crystal	system	functional	remark	result
an adlayer of Cp on Ru(10-15)	1.69 nm² cell	optB88-vdW//rev-vdW-DF2	not checked against measurements; a forced packing, past saturation	adsorbate formation energy averaged over the layer, 4.7 nm⁻², with chemical potentials set by CH4(g) and H2(g) 4.89 eV
Ti-adatom-covered C49-TiSi2(021) (Si-terminated, axes a < c < b)	surface cell area 1.36 nm²	r²SCAN+rVV10//rev-vdW-DF2	not checked against measurements	mean energy of formation per adsorbate from Ti(s) at 0.7 per nm² -0.60 eV